Crystal & Case & Method & Remark & Result \\
\hline
amorphous Al2O3 on amorphous SiO2 & O vacancy (charge 0; 0.5 Å into the amorphous Al2O3 from the interface; nearest its centre are Al at 1.4 Å, Al at 1.5 Å and O at 2.1 Å) in a stack & PBEsol on HSE06 geometries & atoms' shifts narrowly missed their lab check; one small model of the interface & initial-state Al 2p binding-energy shift caused by the defect (one atom 2.7 Å from the defect's centre, the higher in value of 2 sorts there) 0.03 eV; initial-state O 1s binding-energy shift caused by the defect (one atom 2.7 Å from the defect's centre) -0.11 eV; initial-state O 1s binding-energy shift caused by the defect (one atom 2.8 Å from the defect's centre) -0.55 eV; initial-state O 1s binding-energy shift caused by the defect (one atom 3.0 Å from the defect's centre) -0.43 eV; initial-state O 1s binding-energy shift caused by the defect (one atom 3.1 Å from the defect's centre, the lower in value of 2 sorts there) -0.39 eV; initial-state O 1s binding-energy shift caused by the defect (one atom 3.1 Å from the defect's centre, the higher in value of 2 sorts there) -0.15 eV \\
Al2O3 layer on the (0001) surface of GaN & interstitial H (charge -1; 3.2 Å into the amorphous Al2O3 from the interface at the N face (000-1) of GaN; nearest its centre are H at 0.0 Å, Al at 1.7 Å and Al at 1.8 Å) in a stack & PBEsol on HSE06 geometries & atoms' shifts narrowly missed their lab check; one small model of the interface; the glass has partly ordered; includes a wider rearrangement of the stack & initial-state Al 2p binding-energy shift caused by the defect (one atom 3.1 Å from the defect's centre, the higher in value of 2 sorts there) -0.14 eV; initial-state Al 2p binding-energy shift caused by the defect (mean over 2 atoms 3.2 Å from the defect's centre) -0.41 eV \\